Calculated properties

| crystal | symmetry | theory | result |
|---|---|---|---|
| UOI | C2/m, no. 12 | r2SCAN+rVV10 shifted to the HSE06 gap | refractive index at 589 nm in a direction 18° from the a axis 2.60; refractive index n for 589 nm light polarised at 23° to the c axis 2.89; index of refraction for b-polarized light (589 nm) 3.20 |
| Sr<sub>2</sub>CaMoO<sub>6</sub> | Pmmn, no. 59 | r2SCAN shifted to the HSE06 gap | real part of the refractive index for E ∥ a at 589 nm 2.17; index of refraction for b-polarized light (589 nm) 2.16; refractive index n<sub>c</sub> at 589 nm 2.14 |